DFT results

compound & symmetry & system & functional & surface oxygen vacancy formation energy [eV] \\
\hline
CuMo2SbO8 & C2/c & - & r²SCAN & 3.44 \\
monoclinic CoNa2O4Zn & P2/c & element: O & r²SCAN & 1.54 \\
triclinic O16ScSr8V3 & P-1 & element: O & r2SCAN+U & 3.80 \\
corundum-type Co2O3 & - & element: O, face: (0 1 2) & r2SCAN+U & 2.02 \\